{"compound": "tetragonal Rb₂CdSnTe₄", "space_group": "I4̄2m", "method": "r2SCAN+rVV10", "shear modulus [GPa]": 12.3, "elastic modulus (E) [GPa]": 30.7, "ν": 0.25, "density ρ [g/cm^3]": 5.28, "bulk modulus [GPa]": 20.0, "elastic anisotropy (universal index)": 0.22}
{"compound": "orthorhombic VPd₆Cu₅", "space_group": "Cmmm", "method": "r2SCAN", "shear modulus [GPa]": 45.7, "elastic modulus (E) [GPa]": 126, "ν": 0.38, "density ρ [g/cm^3]": 10.4, "bulk modulus [GPa]": 171, "elastic anisotropy (universal index)": 7.6}
{"compound": "tetragonal MnFeCo₂Ir₂Ga₂", "space_group": "P4̄m2", "method": "r2SCAN", "shear modulus [GPa]": 88.9, "elastic modulus (E) [GPa]": 234, "ν": 0.31, "density ρ [g/cm^3]": 12.2, "bulk modulus [GPa]": 210, "elastic anisotropy (universal index)": 1.3}
{"compound": "NbV2O6", "space_group": "P1", "method": "r2SCAN+U", "shear modulus [GPa]": 72.6, "elastic modulus (E) [GPa]": 187, "ν": 0.29, "density ρ [g/cm^3]": 4.69, "bulk modulus [GPa]": 147, "elastic anisotropy (universal index)": 0.50}
{"compound": "monoclinic Ba₂Zn₂As₂O", "space_group": "C2/m", "method": "r2SCAN", "shear modulus [GPa]": 33.0, "elastic modulus (E) [GPa]": 82.8, "ν": 0.25, "density ρ [g/cm^3]": 5.95, "bulk modulus [GPa]": 55.3, "elastic anisotropy (universal index)": 0.47}
{"compound": "TaCu2Au3", "space_group": "P4/mmm", "method": "r2SCAN", "shear modulus [GPa]": 43.6, "elastic modulus (E) [GPa]": 121, "ν": 0.38, "density ρ [g/cm^3]": 16.1, "bulk modulus [GPa]": 172, "elastic anisotropy (universal index)": 3.5}
{"compound": "hexagonal NiCu₃", "space_group": "P6̄m2", "method": "r2SCAN", "shear modulus [GPa]": 64.6, "elastic modulus (E) [GPa]": 173, "ν": 0.34, "density ρ [g/cm^3]": 9.28, "bulk modulus [GPa]": 177, "elastic anisotropy (universal index)": 0.45}
{"compound": "Ba2CaPd3Sb4", "space_group": "P-4m2", "method": "r2SCAN+rVV10", "shear modulus [GPa]": 23.2, "elastic modulus (E) [GPa]": 62.4, "ν": 0.34, "density ρ [g/cm^3]": 7.06, "bulk modulus [GPa]": 66.5, "elastic anisotropy (universal index)": 0.11}
{"compound": "monoclinic C₃H₉ClN₂O₂", "space_group": "P2₁", "method": "r2SCAN+rVV10", "shear modulus [GPa]": 6.2, "elastic modulus (E) [GPa]": 16.8, "ν": 0.36, "density ρ [g/cm^3]": 1.52, "bulk modulus [GPa]": 18.2, "elastic anisotropy (universal index)": 1.8}
{"compound": "monoclinic C₆H₁₆Br₄N₂Pb", "space_group": "P2₁/c", "method": "r2SCAN+rVV10", "shear modulus [GPa]": 3.7, "elastic modulus (E) [GPa]": 10.3, "ν": 0.38, "density ρ [g/cm^3]": 2.83, "bulk modulus [GPa]": 14.1, "elastic anisotropy (universal index)": 3.3}
{"compound": "monoclinic SrAgP₂O₇", "space_group": "P2₁/c", "method": "r2SCAN", "shear modulus [GPa]": 30.4, "elastic modulus (E) [GPa]": 78.6, "ν": 0.29, "density ρ [g/cm^3]": 4.18, "bulk modulus [GPa]": 61.4, "elastic anisotropy (universal index)": 0.86}
{"compound": "monoclinic Ca₅SnSe₆", "space_group": "C2/m", "method": "r2SCAN+rVV10", "shear modulus [GPa]": 34.3, "elastic modulus (E) [GPa]": 84.9, "ν": 0.24, "density ρ [g/cm^3]": 4.20, "bulk modulus [GPa]": 54.0, "elastic anisotropy (universal index)": 0.68}
{"compound": "orthorhombic Sc₂Zn₃In₃", "space_group": "Pmmm", "method": "r2SCAN", "shear modulus [GPa]": 47.9, "elastic modulus (E) [GPa]": 119, "ν": 0.24, "density ρ [g/cm^3]": 6.78, "bulk modulus [GPa]": 77.1, "elastic anisotropy (universal index)": 0.12}
{"compound": "tetragonal Ag₂CuGeSe₄", "space_group": "I4̄", "method": "r2SCAN", "shear modulus [GPa]": 13.5, "elastic modulus (E) [GPa]": 37.6, "ν": 0.39, "density ρ [g/cm^3]": 5.78, "bulk modulus [GPa]": 59.1, "elastic anisotropy (universal index)": 1.4}
{"compound": "tetragonal Ba₂CuScO₄", "space_group": "P4/mmm", "method": "r2SCAN", "shear modulus [GPa]": 38.8, "elastic modulus (E) [GPa]": 103, "ν": 0.32, "density ρ [g/cm^3]": 5.47, "bulk modulus [GPa]": 97.2, "elastic anisotropy (universal index)": 2.6}
{"compound": "WMo3", "space_group": "P2/m", "method": "r2SCAN", "shear modulus [GPa]": 135, "elastic modulus (E) [GPa]": 350, "ν": 0.30, "density ρ [g/cm^3]": 12.5, "bulk modulus [GPa]": 285, "elastic anisotropy (universal index)": 0.16}